RPBE//rev-vdW-DF2 gives AlCl(ads) on Rh(100) (1.16 nm² cell) (remark: not checked against measurements) a mean adsorption energy per adsorbate (negative if bound) (0.9 per nm²) of -3.31 eV, a mean adsorption energy per adsorbate (negative if bound) (6.9 per nm²) of -3.30 eV, a mean adsorption energy per adsorbate (negative if bound) (8.6 per nm²) of -3.12 eV, a mean adsorption energy per adsorbate (negative if bound) (10.3 per nm²) of -2.90 eV and a mean adsorption energy per adsorbate (negative if bound) (11.2 per nm²) of -2.66 eV.